Computed values

formula & space group & case & method & remark & surface energy γ [J/m²] \\
\hline
Cu3Au-type Mn$_{3}$Sb & - & (111)-oriented surface & DFT (r2SCAN) & - & 0.95 \\
triclinic Ca$_{2}$BiMnO$_{6}$ & #2 & (10$\bar{2}$)-oriented surface & DFT (r2SCAN) & perhaps lowered by a distortion & 0.76 \\
orthorhombic In$_{4}$SeS$_{5}$ & #59 & (021)-oriented surface & DFT (r2SCAN) & may be polar & 0.28 \\
InOF & Fddd & (011) surface & DFT (r2SCAN) & - & 0.89 \\